Simulation summary

Calculations on an O atom (in C6H15O6Si; bonded to H and O; accepting an H bond from O, donating an H bond to O) of the adsorbed product of the step O-Si(OEt)3* + O3 → O-Si(OEt)2(OCHMe-OOOH)* (earlier: Si(OEt)4 binds at O-H and loses OEt as EtOH) on α-cristobalite SiO2(101) slab with single (Q3) silanols at a coverage of 4.9 nm⁻² (coverage 0.61 × 10¹⁴ cm⁻²) with r²SCAN ΔSCF on r²SCAN+rVV10 geometries (remark: its lab check passed, but had no case like this; the product may have lower forms) yield an initial-state contribution to the substrate-referenced oxygen 1s binding-energy shift of 2.24 eV.
Calculations on an O atom (bonded to 2 Si at 1.65 Å with an angle of 134°; 1.5 Å from the defect's centre; 0.9 Å into the amorphous SiO2 from the interface at the Si face (0001) of 4H-SiC) at an O vacancy with added H (charge 0; spin moment 1 μB; 1.6 Å into the amorphous SiO2 from the interface at the Si face (0001) of 4H-SiC) in a stack of nitrided SiO2 on the 4H-SiC{0001} faces with PBEsol ΔSCF on HSE06 geometries (remark: atoms' shifts narrowly missed their lab check; one small model of the interface; a lower structure may be missing) yield an O 1s binding energy shift due to initial-state effects, relative to the line averaged over the interior of the amorphous SiO2 before the defect is introduced of 0.13 eV and a final-state term in ΔEB(O 1s), taking the interior mean of the defect-free amorphous SiO2 as zero of -0.87 eV.
Calculations on a Ca–vacancy defect pair (Ca_Al–V_Al) in alpha-alumina (charge -2, atom: O with 1 O at 1.49 Å, 2 Al at 1.87 to 1.93 Å and 1 Ca at 2.16 Å, 1.8 Å from the defect) with r²SCAN ΔSCF (remark: such values missed their lab check) yield an initial-state component of the oxygen 1s XPS chemical shift, referenced to the defect-free host of 1.93 eV.
With r²SCAN ΔSCF on r²SCAN+rVV10 geometries, we obtain for an O atom (bonded to Ru, and to La of the surface; one of 3 alike) of intact adsorbed RuO4 on clean hexagonal La2O3(0001) (coverage 0.83 × 10¹⁴ cm⁻²) (remark: not checked against measurements) an initial-state contribution to the oxygen 1s chemical shift from oxygen bonded to ruthenium in RuO4 vapour of -1.42 eV.
Calculations on an O atom (bonded to Mo) of intact adsorbed MoO2Cl2 on C-type (bixbyite) In2O3(111) without adsorbates (coverage 0.56 × 10¹⁴ cm⁻²) with r²SCAN ΔSCF on r²SCAN+rVV10 geometries (remark: not checked against measurements; at best metastable, as a reacted form is lower) yield an initial-state contribution to the oxygen 1s chemical shift from oxygen bonded to molybdenum in MoO2Cl2 vapour of -0.24 eV.
With PBEsol ΔSCF on HSE06 geometries, we obtain for an O atom (bonded to 2 Si at 1.63 to 1.64 Å with an angle of 150°; 0.0 Å from the defect's centre; 4.2 Å into the amorphous SiO2 from the interface) at an O dangling bond (backed by one Si) (charge 0; spin moment 1 μB; 4.2 Å into the amorphous SiO2 from the interface) in a stack of SiO2 on Si(111) (remark: atoms' shifts narrowly missed their lab check; one small model of the interface; atoms move off their sites; the defect has rebonded away from its first site) an initial-state term of ΔEB(O 1s) relative to the same atom in the defect-free model of 0.15 eV and a final-state contribution to the O 1s core-level shift relative to the same atom without the defect of -0.65 eV.
Calculations on an O atom (bonded to 1 W at 1.77 Å and 1 In at 2.19 Å with an angle of 147°; bonded to the added W; 0.6 Å into the bixbyite In2O3 from the interface) at W on In's site with added H (charge +3; spin moment 1 μB; at the interface) in a stack of amorphous Al2O3 on bixbyite In2O3(001) with PBEsol ΔSCF on HSE06 geometries (remark: atoms' shifts narrowly missed their lab check; one small model of the interface; includes a wider rearrangement of the stack) yield an initial-state term of ΔEB(O 1s) relative to the same atom in the defect-free model of 2.46 eV and a final-state contribution to the O 1s core-level shift relative to the same atom without the defect of -0.59 eV.